Simulation summary

Formula; Case; Functional; Remark; ΔG‡ at 25 °C (maximum rise in G from the reactants or any prior minimum) [kJ mol⁻¹]; log₁₀(k_TST/s⁻¹) per bond (25 °C, [etchant] = 1 M)
breaking of the Ge-Si bond in a cluster model of SiGe, Ge(SiH3)3-SiH3, on reaction with OH⁻ in the aqueous phase; explicit solvation by 3 extra waters, 1 molar etchant, direct channel, not via an adduct; LC-ωPBE-D3(BJ)/SMD//B3LYP-D4; "this method missed its lab check; ωB97M-V's barriers for Ge and SiGe are far above those from measured etch rates"; 145.6; -12.7
breaking of the Si-O bond in a cluster model of SiO2, SiF3-OSi(OH)3, on reaction with H2F3⁻ in the aqueous phase; explicit solvation by 3 further H2O, 1 mol dm⁻³ etchant, by an associative mechanism; ωB97M-V/SMD//B3LYP-D4; this method missed its lab check; 16.7; 9.9